Calculated properties

- Tl3Mg2F7 [I4/mmm]: HSE06 hybrid DFT theoretical least direct gap 4.64 eV, theoretical band gap with spin-orbit coupling 4.42 eV, theoretical least direct gap with spin-orbit coupling 4.43 eV